Calculated properties

Cl hopping between interstitial positions in V2AlC [P63/mmc] was studied in PBEsol on rescaled r²SCAN geometries (remark: not checked against measurements), where its migration barrier for diffusion within the (001) plane (without zero-point energy) equals 1.64 eV and its migration barrier for diffusion within the (001) plane (with zero-point energy from r2SCAN) equals 1.62 eV.

He hopping between interstitial positions in Ti [P63/mmc] was studied in PBEsol on rescaled r²SCAN geometries (remark: not checked against measurements), where its migration barrier for diffusion within the (001) plane (without zero-point energy) equals 0.34 eV and its migration barrier for diffusion within the (001) plane (with zero-point energy from r2SCAN) equals 0.28 eV.